Calculated properties

Task: estimate the DFT (PBEsol) result for cubic Sn$_3$Sb$_2$ (space group Pn$\bar{3}$m) (under biaxial strain of +1% in the (001) plane).
Answer: calculated band gap 0.00 eV
When unstrained Sn3Sb2 (phase not stated) is measured, the band gap is 0 eV (a metal, no gap).